Q: What does r2SCAN give for CoFe3Sc2 (P4332)?
A: The shear modulus is 73 GPa and the Young's modulus is 184 GPa.

Q: What does r2SCAN give for A15 Nb3Si (Pm-3n)?
A: The shear modulus is 79 GPa and the Young's modulus is 208 GPa.

Q: What does r2SCAN give for Ta5Ti3Bi3Ca5O28 (P1)?
A: The shear modulus is 89 GPa and the Young's modulus is 223 GPa.

Task: estimate the r2SCAN result for Zn2CdBeP4 (P21).
Answer: shear modulus 52 GPa and Young's modulus 129 GPa

Task: estimate the r2SCAN result for Mg13GeO12 (R-3m).
Answer: shear modulus 118 GPa and Young's modulus 282 GPa

Task: estimate the r2SCAN result for MoNbN (I41md).
Answer: shear modulus 154 GPa and Young's modulus 390 GPa

Task: estimate the r2SCAN+rVV10 result for PbCs2Te4 (Pnma).
Answer: shear modulus 9 GPa and Young's modulus 24 GPa

Q: What does r2SCAN+U give for Sc2MnGeO6 (R3)?
A: The shear modulus is 88 GPa and the Young's modulus is 229 GPa.

Q: What does r2SCAN+rVV10 give for Sn7ZnO8 (R3)?
A: The shear modulus is 16 GPa and the Young's modulus is 41 GPa.

Q: What does r2SCAN+rVV10 give for Ga2Ag2Te3Se (C2)?
A: The shear modulus is 17 GPa and the Young's modulus is 46 GPa.

Q: What does PBEsol give for Ga2OF4 (Cc)?
A: The shear modulus is 53 GPa and the Young's modulus is 135 GPa.

Q: What does r2SCAN give for ScGa2RhO6 (P-1)?
A: The shear modulus is 65 GPa and the Young's modulus is 173 GPa.

Q: What does r2SCAN give for Ga6GeAs4TeSe4 (P1)?
A: The shear modulus is 31 GPa and the Young's modulus is 77 GPa.

Task: estimate the PBEsol result for Al4Co3Fe3Si2 (Imm2).
Answer: shear modulus 146 GPa and Young's modulus 358 GPa

Task: estimate the r2SCAN+rVV10 result for HgSb2 (P-3m1).
Answer: shear modulus 17 GPa and Young's modulus 43 GPa

Task: estimate the r2SCAN result for In2RhCa (Cmcm).
Answer: shear modulus 24 GPa and Young's modulus 66 GPa

Q: What does r2SCAN give for BiBaK (P63/mmc)?
A: The shear modulus is 13 GPa and the Young's modulus is 32 GPa.

Q: What does r2SCAN give for OsSi2 (Cmce)?
A: The shear modulus is 135 GPa and the Young's modulus is 336 GPa.

Q: What does r2SCAN+rVV10 give for GeAsTe3 (R3m)?
A: The shear modulus is 13 GPa and the Young's modulus is 35 GPa.

Task: estimate the r2SCAN result for Be4Pd2Se5S (P-4m2).
Answer: shear modulus 31 GPa and Young's modulus 84 GPa

Q: What does r2SCAN+U give for ZnCuO2 (P42/mmc)?
A: The shear modulus is 28 GPa and the Young's modulus is 79 GPa.

Q: What does r2SCAN+U give for CuBa2TeO6 (Cmc21)?
A: The shear modulus is 51.8 GPa and the Young's modulus is 131 GPa.

Task: estimate the PBEsol result for In3Ag3Mg8 (P4/mmm).
Answer: shear modulus 19 GPa and Young's modulus 50 GPa

Q: What does r2SCAN give for AgIrLi2 (Fm-3m)?
A: The shear modulus is 33 GPa and the Young's modulus is 87 GPa.